CdGeTe<sub>4</sub>Tl<sub>2</sub> (space group I-42m) was studied in HSEsol, where its calculated band gap equals 0.60 eV.